Simulation summary

A nitrogen–vacancy defect pair (N$_\text{As}$–V$_\text{Ga}$) in gallium monoarsenide (charge -1, spin 1, about Cs symmetry, nucleus: As with 4 Ga at 2.45 to 2.47 Å, 4.06 Å from the atom with the most spin, mean of 2 alike) was studied in r²SCAN on HSE06 geometries (remark: the isotropic part lacks core polarization; in a test radical the isotropic part was over 25% off the all-electron value), where its ⁷⁵As isotropic hyperfine coupling constant a$_{iso}$ equals 9.93 MHz and its axial hyperfine interaction parameter b for ⁷⁵As (where A∥ = a + 2b) equals 8.17 MHz.